First-principles data

amorphous InGaZnO4 with 6.9 OH per nm², reaction O-H* + O-Mg(C5H5)* → (O)2Mg* + CpH (later ligand exchange; following O-H* + MgCp2 → O-Mg(C5H5)* + CpH; the grafted Mg is bonded to one O and one OH of the surface), 1.16 nm² cell
functional: transition-state theory on RPBE//r2SCAN+rVV10
remark: r2SCAN+rVV10 missed its lab check on barriers; may be largely strain; one patch of a glass that a learned potential made; the products lie above the transition state
log10 of the rate constant of crossing the barrier in s⁻¹ (100 °C): 5.8
log10 of the rate constant of crossing the barrier in s⁻¹ (200 °C): 7.2
log10 of the rate constant of crossing the barrier in s⁻¹ (300 °C): 8.1
log10 of the rate constant of crossing the barrier in s⁻¹ (400 °C): 8.8

gaseous Ga(tBu)3, name: tris(tert-butyl)gallium
functional: ωB97X-D3(BJ)
Ga-C distance (center to ligand): 2.009 Å
C-Ga-C angle: 120 degrees

Ir/W(100) (single adatom)
functional: transition-state theory on RPBE with r2SCAN+rVV10's prefactor
remark: the same calculation in r2SCAN+rVV10 missed its lab check on barriers
rate per path of hopping in the easiest direction (25 °C): 4.4e-08 s⁻¹
rate per path of hopping in the easiest direction (100 °C): 0.00039 s⁻¹
rate per path of hopping in the easiest direction (250 °C): 12 s⁻¹
rate per path of hopping in the easiest direction (400 °C): 3800 s⁻¹

(100) silicon with a 2×1 dimer reconstruction and every dimer atom singly H-terminated, etch step (*Si)2(*SiH)SiH + HCl(g) → (*Si)2SiHCl + *SiH2 (HCl breaking the Si-Si dimer bond; doped with As; As in place of a subsurface Si, two bonds from the site), 1.18 nm² slab model
functional: HSE06-D3(BJ)//r2SCAN+rVV10
remark: a state is metallic, and so sensitive to the k-mesh; its electronic state is in doubt; its k-points omit Γ, so the gap may be too wide
computed gap of the thin slab with its surface states (before the step): 0.00 eV